DFT results

Ni₃SnO₄, ultrathin sheet; PBE (remark: doubtful: the cell and its end members may not have kept one structure); ΔE_mix vs. isostructural 2D SnO and 2D NiO -39.05 meV/atom